DFT results

Calculations on a neutral vacancy on the Ca sublattice in Ag1 As3 Ca2 Cu4 (P-4m2, #115) (supercell size: 30 atoms) with AM05 yield a near-Fermi-level density of states (DOS, window half-width ≈ 0.4 eV) of 0.302 states/eV per atom. Calculations on a neutral vacancy on the Ra sublattice in O6 Ra2 Sc1 W1 (Fm-3m, #225) (supercell size: 40 atoms) with DFT-PBEsol yield a near-Fermi-level density of states (DOS, window half-width ≈ 0.4 eV) of 0.200 states/eV per atom. Calculations on a (11-20)-oriented Gd1 P1 Pt1 surface (P-6m2, #187) (4.1 Å slab) with DFT-r2SCAN yield a near-Fermi-level density of states (DOS, window half-width ≈ 0.2 eV) of 0.391 states/eV per atom, a spin polarization ratio near the Fermi energy of 43.88 % and a largest local magnetic moment (spin contribution) of 6.808 μB. With r2SCAN+rVV10, we obtain for Pb3Se4 (C2/m) a volume of 30 Å3/atom. Calculations on As1 Sc1 Sr1 (P4/nmm, #129) with r2SCAN-L yield a near-Fermi-level density of states (DOS, window half-width ≈ 0.2 eV) of 0.821 states/eV per atom. With DFT-r2SCAN, we obtain for Nb-site Zr in Au2 Nb1 (P6/mmm, #191) (1 in every 9 substituted) a near-Fermi-level density of states (DOS, window half-width ≈ 0.4 eV) of 0.330 states/eV per atom. With DFT-HSE06, we obtain for a (010)-oriented Ag2 In1 Sr2 surface (C2/c, #15) (12.2 Å slab) a theoretical energy band gap of 0.0 eV. Calculations on Bi2 Ga3 In1 Sb2 (C2, #5) with DFT-HSE06 (remark: doubtful: it includes the strain energy of another functional's geometry) yield an energy of mixing ΔE_mix (reference states: In2SbBi and Ga2SbBi, both in space group I-42d) of 7.536 meV per atom.